We ran HSE06 hybrid DFT on Pb4SnSe5 (R-3m, rhombohedral) (+2.4% uniaxial strain along [1-100]) and found that its theoretical energy band gap is 0.3 eV.